wurtzite ZnO in P6_3mc, Ag_Zn–Zn_i complex, charge-state-specific ground-state geometry; HSE (remark: not checked against measurements); relaxation volume at charge +1, Fermi level at the top of the valence band 19.1 Å3; Ω_rel for q = +1 with EF at the conduction-band minimum 21.7 Å3; formation energy shift per percent of tensile biaxial (001) strain, q = +1, at EF = EV -158 meV/%; rate of change of the formation energy with uniaxial-stress tensile strain along [100], q = +1, Fermi energy at the valence band edge, lowest value over orientations -47 meV/%; strain coefficient of the formation energy (tension positive) for uniaxial loading along [100] with free lateral relaxation, most positive over orientations, charge +1, Fermi level at EV -41 meV/%
α-cristobalite SiO2(101) with 4.9 F per nm², ligand transfer F* + GaCl3 → Cl* + GaFCl2, which hands Cl to a top Si atom (originally bonded to 3 O and 1 F), 1.63 nm² cell; ωB97M-V//r2SCAN+rVV10 (remark: r2SCAN+rVV10 missed its lab check on barriers; a higher saddle may lie on the way); energy barrier from the adsorbed state 1.27 eV; saddle-point energy relative to the separated reactants 0.74 eV; reverse barrier from the adsorbed products 0.51 eV; overall barrier height with desorption, max(Ej − Ei) for state j after state i 1.39 eV